Calculated properties

We ran r2SCAN+rVV10 on a free-standing Hf₀.₅Zr₀.₅O₂ slab (parent phase: polar orthorhombic Pca21, orientation: (011), cation layers: 6) (polar c axis, layer-by-layer Hf/Zr ordering, no adsorbates) (remark: not checked against measurements; it may have no barrier to the lower form; only metastable) and found that its average Bader charge per cation in cation layer 1 from the P+ surface is 2.60 e, its average Bader charge per cation in cation layer 2 from the P+ surface is 2.66 e, its average Bader charge per cation in cation layer 3 from the P+ surface is 2.67 e, its average Bader charge per cation in cation layer 4 from the P+ surface is 2.66 e, its average Bader charge per cation in cation layer 5 from the P+ surface is 2.65 e and its average Bader charge per cation in cation layer 6 from the P+ surface is 2.61 e.
We ran r2SCAN+rVV10 on a slab model of the antipolar orthorhombic Pbca HfO₂ (100) surface (free-standing, 6 cation layers) (1 oxygen per 26 Å² of each face exchanged for 2 chlorine apiece, indices for lattice parameters 10.0, 5.2 and 5.0 Å) (remark: not checked against measurements) and found that its average net cation charge from Bader analysis in cation layer 1 from the surface, mean of both surfaces is 2.56 e, its average net cation charge from Bader analysis in cation layer 2 from the surface, mean of both surfaces is 2.66 e and its average net cation charge from Bader analysis in cation layer 3 from the surface, mean of both surfaces is 2.66 e.
We ran r2SCAN+rVV10 on a free-standing (011) film of 6 cation layers cut from polar orthorhombic (Pca21) ZrO2 (polar axis c, with 3 H2O taken up on each face and 1 × (H⁺ taken off on the positive face and H⁺ added on the negative face) per 38 Å² cell) (remark: not checked against measurements) and found that its average Bader charge per cation in cation layer 1 from the P+ surface is 2.68 e, its average Bader charge per cation in cation layer 2 from the P+ surface is 2.69 e, its average Bader charge per cation in cation layer 3 from the P+ surface is 2.68 e, its average Bader charge per cation in cation layer 4 from the P+ surface is 2.68 e, its average Bader charge per cation in cation layer 5 from the P+ surface is 2.68 e and its average Bader charge per cation in cation layer 6 from the P+ surface is 2.67 e.
We ran r2SCAN+rVV10 on a free-standing rutile (P42/mnm) TiO₂(110) slab with 6 cation layers (2×1 in-plane supercell, unpassivated) (remark: not checked against measurements) and found that its average net cation charge from Bader analysis in cation layer 1 from the surface, mean of both surfaces is 2.31 e, its average net cation charge from Bader analysis in cation layer 2 from the surface, mean of both surfaces is 2.35 e and its average net cation charge from Bader analysis in cation layer 3 from the surface, mean of both surfaces is 2.35 e.